Computed values

Calculations on Ba$_{2}$C (P4/mmm, No. 123) with HSE06 yield a calculated band gap of 0.00 eV.
Calculations on CsRbTl$_{2}$I$_{8}$ (I$\bar{4}$, No. 82) with r²SCAN+rVV10 yield an electrons per atom (filled shells, Tl 6p) of 1.5, an electrons per atom (filled shells, I 5p) of 5.3 and a band centre from the valence band top (filled shells, I 5p) of -1.07 eV.
With r²SCAN+rVV10, we obtain for Au$_{2}$SnF$_{8}$ (P$\bar{1}$, No. 2) a bulk modulus of 35 GPa.
With r²SCAN+rVV10, we obtain for La$_{4}$SnSiTe$_{2}$ (P2/m, No. 10) an interband ε2 (0.5 eV) of 19, an interband ε2 (0.75 eV) of 15, an interband ε2 (1 eV) of 14, an interband ε2 (1.25 eV) of 13, an interband ε2 (1.5 eV) of 12 and an interband ε2 (2 eV) of 8.7.
With r²SCAN+rVV10, we obtain for NiPtTe$_{4}$ (P2/m, No. 10) a reflectance (450 nm) of 59 %, a reflectance (550 nm) of 65 %, a reflectance (633 nm) of 68 % and a reflectance (650 nm) of 67 %.
With r²SCAN, we obtain for Ca$_{3}$Pd$_{7}$P$_{4}$ (C2/m, No. 12) an absorption of a small sphere in water (400 to 700 nm) of 19 μm²/μm³ and an absorption of a small sphere in water (700 to 1350 nm) of 7.7 μm²/μm³.
Calculations on Li8P2S (Immm) with r²SCAN yield a field gradient Vzz (P) of -1.44 ×10²¹ V/m², a field gradient's asymmetry (P) of 0.36, a field gradient Vzz (S) of 2.29 ×10²¹ V/m², a field gradient's asymmetry (S) of 0.75, a quadrupole coupling size (S) of 3.83 MHz and a highest NQR line (S) of 2.09 MHz.
With r²SCAN+rVV10, we obtain for Y4GaTe2Se (P2/m) a nearest neighbours (Y–Ga) of 2.83 Å, a nearest neighbours (Y–Se) of 2.92 Å and a nearest neighbours (Y–Te) of 3.07 Å.
With r²SCAN, we obtain for Ni3Cu (P-6m2) an interband ε2 (3 eV) of 10 and an interband ε2 (5 eV) of 4.2.
With r²SCAN+U shifted to the HSE06 gap, we obtain for YWO$_{4}$ (C2, No. 5) a calculated onset above band gap of 0.24 eV, an onset of direct absorption at 10 per μm of 1.12 eV, a direct absorption at 589 nm of 1.7 per μm and an efficiency of an ideal solar cell 0.5 μm thick by direct absorption of 16.4 %.
Calculations on La$_{2}$Fe$_{2}$Ge$_{2}$N (C2/m, No. 12) with r²SCAN yield an electrons per atom (filled shells, La 5d) of 2.0, a band centre from the Fermi level (filled shells, La 5d) of -2.65 eV, an electrons per atom (filled shells, La 4f) of 0.2, a band centre from the Fermi level (filled shells, La 4f) of -1.94 eV, an electrons per atom (filled shells, Fe 3d) of 6.5 and a band centre from the Fermi level (filled shells, Fe 3d) of -2.93 eV.
Calculations on diyttrium trichloride (C2/m, No. 12) with r²SCAN+rVV10 shifted to the HSE06 gap yield a refractive index at 589 nm (at 10° from a) of 1.76, a refractive index at 589 nm (along b) of 2.25 and a refractive index at 589 nm (nearly perpendicular to the ab plane) of 2.63.
With r²SCAN, we obtain for Ba$_{3}$Zn$_{9}$Al$_{2}$ (Immm, No. 71) a plasma frequency of 3.10 eV, a rms Fermi velocity of 4.47 ×10⁵ m/s, a resistivity times mean free path of 25.7 ×10⁻¹⁶ Ω m², a lowest plasma frequency of 2.59 eV, a highest plasma frequency of 3.68 eV and a resistivity times mean free path along best axis of 19.9 ×10⁻¹⁶ Ω m².
Calculations on Li$_{3}$La$_{2}$AlSn$_{4}$ (P$\bar{4}$m2, No. 115) with r²SCAN yield an absorption of a small sphere in water (400 to 700 nm) of 11 μm²/μm³ and an absorption of a small sphere in water (700 to 1350 nm) of 5.7 μm²/μm³.
Calculations on Na$_{2}$NbO$_{2}$(AsO$_{4}$) (C2/c, No. 15) with r²SCAN yield an energy above hull of 0.0 meV/atom, a cohesive energy of 5.06 eV/atom and a density of 3.78 g/cm³.
With r²SCAN, we obtain for Ba$_{2}$MnTe$_{3}$ (Pnma, No. 62) a mean field temperature of 110 K, a Curie Weiss temperature of -138 K and a magnon bandwidth of 12 meV.